Calculated properties

Crystal; System; Functional; Remark; Result
W (110), bare; "reaction Hf(OtBu)4 → C16H35HfO4* + H* (by C-H scission; Hf(OtBu)4 = tetrakis(tert-butoxo)hafnium) at a full inhibitor layer of 3-hexyne (bound by hexyne → C6H9* + ½ H2; 3.4 per nm²), less one molecule per cell,, 1.48 nm² cell, gas at 10 Pa"; transition-state theory on optB88-vdW//r²SCAN+rVV10; "not checked against measurements; an unconfirmed saddle; with estimated vibrations"; "log10(k_rev/s⁻¹) at 250 °C 3.7; log10 of the reaction probability per surface collision at 250 °C -9.2"
methylated amorphous SiO2 (a model of SiOCH), with 2.8 Si-CH3 and 1.4 OH per nm², carrying the product of O-H* + Ru(C6H6)(chd) → O-Ru(C6H6)(chd·H)*; reaction Ru(C6H6)(chd·H)* + H2 → Ru(chd·H)(H2)* + C6H6 (with further changes of bonds), 1.45 nm² cell, gas at 10 Pa; transition-state theory on optB88-vdW//r²SCAN+rVV10; "not checked against measurements; a lower path may exist; one patch of a glass that a learned potential made; other bonds change too; the slab may have a lower form"; log10(k_rev/s⁻¹) at 250 °C 7.8